First-principles data

When CH-precovered Ir(111) (7.8 CH per nm²) with adsorbed CH2CH (1.03 nm² cell) is calculated with rev-vdW-DF2 (remark: this method missed its lab check on clean surfaces), the formation energy (against CH4(g) and H2(g)) is 1.71 eV. We ran rev-vdW-DF2 on CNH2 on Al/Co-terminated CoAl(110) (remark: this method missed its lab check) and found that its formation energy (against CH4(g), NH3(g) and H2(g)) is 0.61 eV. When CH2C(CH2)NCHCH adsorbed on the (010) surface of NiSi with mixed Ni/Si termination (lattice parameters b < a < c) is calculated with rev-vdW-DF2 (remark: this method missed its lab check), the formation energy (against CH4(g), NH3(g) and H2(g)) is 4.12 eV. When the CCCHCHCHCH ring adsorbed on Mo(321) is calculated with r²SCAN+rVV10//rev-vdW-DF2 (remark: the same calculation in rev-vdW-DF2 missed its lab check), the formation energy (against CH4(g) and H2(g)) is 5.36 eV. We ran HSE06 (relaxed in HSE06) on hydrogen interstitial (H_i) in a-In-Ga-Zn-O with In:Ga:Zn = 2:2:1 (mean over sites, Fermi level at the conduction band minimum, against ½H2) (remark: a learned potential made the glass; not checked against measurements) and found that its formation energy (charge +1) is -0.67 eV and its formation energy (charge -1, counting only the hydride at -1) is 1.14 eV. We ran HISS on Cl on O's site in amorphous In-Ga-Zn oxide (In:Ga:Zn = 1:3:6) (at an O site originally bonded to In at 2.12 Å, Zn at 2.15 Å, In at 2.29 Å, In at 2.41 Å, Fermi level at the conduction band minimum, against ½Cl2 and ½O2) (remark: a learned potential made the glass; not checked against measurements; one site in one model; includes a lasting rearrangement of the glass) and found that its formation energy (charge +1) is 0.91 eV. We ran rev-vdW-DF2 on CH3CH2CHC adsorbed on Si-terminated Mo3Si(110) (remark: this method missed its lab check) and found that its formation energy (against CH4(g) and H2(g)) is 3.15 eV. We ran optB88-vdW//rev-vdW-DF2 on BN adsorbed on Al/Ni-terminated NiAl(110) (remark: the same calculation in rev-vdW-DF2 missed its lab check) and found that its formation energy (against BH3(g), NH3(g) and H2(g)) is -0.64 eV. We ran r²SCAN+rVV10//rev-vdW-DF2 on CH2C(CH2)N adsorbate on NiSi2(111), Si-terminated (remark: the same calculation in rev-vdW-DF2 missed its lab check) and found that its formation energy (against CH4(g), NH3(g) and H2(g)) is 3.15 eV. We ran RPBE//rev-vdW-DF2 on SiH2Cl on Si-terminated tetragonal MoSi2(112) with 16.9 preadsorbed Si atoms/nm² (1.24 nm² cell) (remark: the same calculation in rev-vdW-DF2 missed its lab check on clean surfaces; the surface itself rearranges; the layer rearranges into a lower form than its reference; the layer has a lower arrangement that the search missed) and found that its formation energy (against SiH4(g), HCl(g) and H2(g)) is -1.24 eV. We ran RPBE//rev-vdW-DF2 on adsorbed CH2CCH on the Si-terminated (011) facet of IrSi (axes chosen so that b < a < c) (remark: the same calculation in rev-vdW-DF2 missed its lab check) and found that its formation energy (against CH4(g) and H2(g)) is 4.58 eV. We ran RPBE//rev-vdW-DF2 on Ta(CH3)Cl adsorbed on Si-terminated TaSi2(10-12) (remark: the same calculation in rev-vdW-DF2 missed its lab check) and found that its formation energy (against Ta(s), CH4(g), HCl(g) and H2(g)) is -0.65 eV. When CH3C on the (0001) surface of ruthenium is calculated with rev-vdW-DF2 (remark: this method missed its lab check), the formation energy (against CH4(g) and H2(g)) is 0.80 eV. When Co(CO)2* on Si-terminated CoSi2(111) precovered with 16.1 Si*/nm² (1.12 nm² cell) is calculated with optB88-vdW//rev-vdW-DF2 (remark: the same calculation in rev-vdW-DF2 missed its lab check on clean surfaces), the formation energy (against Co(s), CH4(g), H2O(g) and H2(g)) is 2.41 eV and the change in adsorption energy from the clean surface (positive if weaker) is 0.34 eV. When interstitial F in amorphous InGaZnO4 (cooled at 3 K/ps) (mean over sites, Fermi level at the conduction band minimum, against ½F2) is calculated with HSE06 (relaxed in HSE06) (remark: a learned potential made the glass; not checked against measurements), the formation energy (charge -1) is -3.02 eV. When V_O containing one H in amorphous In_1Ga_1Zn_2O_x (mean over 3 sites with 1 In + 2 Zn around the site, Fermi level at the conduction band minimum, against ½O2 and ½H2) is calculated with HSE (remark: a learned potential made the glass; not checked against measurements; some of its traps are shallow in r2SCAN, and may ionise in a larger cell), the formation energy (charge -1) is 3.55 eV. We ran r²SCAN+rVV10 on V_S near the a-SiO2/1L-MoS2 interface (1.5 Å into the monolayer MoS2 from interface 2, at a site bonded to 3 Mo, Fermi level at the VBM of monolayer MoS2, against orthorhombic S8) (remark: one site in one model; the defect moves or rebonds away from this site; not converged with the cell's size; not checked against measurements) and found that its formation energy (charge +1) is 2.97 eV. When one added water molecule (whole or as two hydroxyls) in amorphous In-Zn oxide (In:Zn = 1:2) (mean over sites beside voids, Fermi level at the conduction band minimum, against water vapour) is calculated with HSE (remark: a learned potential made the glass; not checked against measurements, and a related check on crystals missed; without dispersion), the formation energy (charge 0, as two hydroxyls) is -0.83 eV and the formation energy (charge 0, as a whole molecule) is -0.15 eV. We ran optB88-vdW//rev-vdW-DF2 on AlCp adsorbed on Al-terminated Al3Ti(110) (remark: the same calculation in rev-vdW-DF2 missed its lab check) and found that its formation energy (against AlCp(g)) is -1.86 eV and its formation energy (against Al(s), CH4(g) and H2(g)) is 4.73 eV. We ran HSE on a substitutional nitrogen impurity (N_O) in an amorphous oxide of In and Ga in the atomic ratio 1:2 (at an O site originally bonded to Ga at 1.81 Å, Ga at 1.86 Å, In at 2.06 Å, Fermi level at the conduction band minimum, against ½N2 and ½O2) (remark: a learned potential made the glass; not checked against measurements, and a related check on crystals missed; one site in one model) and found that its formation energy (charge +1) is 5.90 eV and its formation energy (charge -1) is 3.99 eV. When CNH2 on Hf/N-terminated HfN(100) is calculated with rev-vdW-DF2 (remark: this method missed its lab check; the program warned about an electronic state), the formation energy (against CH4(g), NH3(g) and H2(g)) is 2.34 eV. We ran HSE on F on O's site in amorphous Ga-Zn oxide (Ga:Zn = 1:1) (at an O site originally bonded to Ga at 1.80 Å, Zn at 1.85 Å, Zn at 1.96 Å, Fermi level at the conduction band minimum, against ½F2 and ½O2) (remark: a learned potential made the glass; not checked against measurements; one site in one model; the ion has left its site, so it's more like an interstitial near a neutral vacancy) and found that its formation energy (charge -1) is 0.06 eV. When CHNC on δ-Ni2Si(100), Ni-terminated, in the b < a < c axis setting is calculated with r²SCAN+rVV10//rev-vdW-DF2 (remark: the same calculation in rev-vdW-DF2 missed its lab check), the formation energy (against CH4(g), NH3(g) and H2(g)) is 4.49 eV. When interstitial O in amorphous In-Ga oxide (In:Ga = 1:1) (at a site where it rests at charge 0 as a peroxide ion, with O bonded to Ga at 1.91 Å, In at 2.34 Å, and O bonded to In at 2.13 Å, In at 2.28 Å, Fermi level at the conduction band minimum, against ½O2) is calculated with DD-PBE0 (remark: a learned potential made the glass; not checked against measurements, and a related check on crystals missed; one site in one model; includes a lasting rearrangement of the glass), the formation energy (charge 0) is 1.00 eV and the formation energy (charge -2) is -2.23 eV.